At the r2SCAN level, the Cd_{Pt} defect in Cu3Au-type Pt₃In (1 in 24) shows a unit cell dimension a of 4.025 angstrom, a doped-site bond distance d_avg, averaged over the 12 nearest neighbours of 2.863 angstrom and a relative change in volume per atom of 0.816 %.
According to r2SCAN+D3(BJ), ZnN₆ in C2 has a formation energy from the elements of 0.4 eV per atom. When ZnN6 (phase not stated) is measured, the formation enthalpy is 52 kcal/mol (298.15 K).